First-principles data

Q: What does DFT-HSE06 give for orthorhombic BaSiSr(100) surface (Pnma) (4.2 Å thick film)?
A: The ionization energy is 2.4 eV.

Q: What does DFT-r2SCAN give for orthorhombic Ag3PSe4(100) surface (Pmn2_1) (7.8 Å thick film)?
A: The ionization energy is 5.7 eV.

Q: What does DFT-HSE06 give for the (100) surface of PbSe2 (I4/mcm) (9.6 Å film)?
A: The ionization energy is 4.9 eV.

Task: estimate the HISS result for Br substituting for Cl in a sheet of TaGaOCl4 (1 in 16).
Answer: ionization energy 8.0 eV